Calculated properties

AgCuCdSiTe₄ (space group I-4, No. 82) (at 300 K) was studied in r²SCAN+rVV10, where its force from third-order IFCs as % of that from second-order IFCs at classical thermal displacements equals 23, its percentage contribution of four-phonon processes to the scattering of heat-carrying phonons equals 22 and its Wigner coherence term as a percentage of total κ_L equals 4.
K₂ScSi₄O₁₀F (space group I4/m, No. 87) was studied in DFT (r2SCAN), where its Fröhlich α (electrons) equals 2.80, its electron polaron binding energy equals 189 meV, its polaron effective mass m*_p (electron) equals 0.95 m_0, its hole Fröhlich coupling constant equals 7.60 and its ⟨ħω_LO⟩ equals 65 meV.
Within r²SCAN+rVV10 and r²SCAN, HfTiS₆ (space group Pm, No. 6) is found to have a 44 component of the elastic stiffness tensor in Voigt notation of 20.8 GPa, a 55 component of the elastic stiffness tensor in Voigt notation of 10.6 GPa, a 66 component of the elastic stiffness tensor in Voigt notation of 35.5 GPa, a 15 component of the elastic stiffness tensor in Voigt notation of -0.3 GPa, a 25 component of the elastic stiffness tensor in Voigt notation of 0.5 GPa and a 35 component of the elastic stiffness tensor in Voigt notation of 1.6 GPa.
Within hybrid DFT (HSE06), electrons in BaErCuS3 (space group Cmcm) is found to have a (S²σ/τ)_max at room temperature of 3.5 ×10¹⁰ W/(m K² s), a (S²σ/τ)_max at T = 600 K of 9.8 ×10¹⁰ W/(m K² s) and a (S²σ/τ)_max at T = 900 K of 18 ×10¹⁰ W/(m K² s).